First-principles data

Calculations on an interstitial nitrogen atom in IGZO (InGaZnO₄) (space group P2/m, no. 10) (cation-ordered structure, total magnetic moment 0 μB for q = +3 and 1 μB for q = +2) with hybrid DFT (HSE06) (remark: an unsure charge correction) yield a (2+/3+) defect level above the top of the valence band of 0.94 eV and a (2+/3+) defect level below the bottom of the conduction band of 2.08 eV.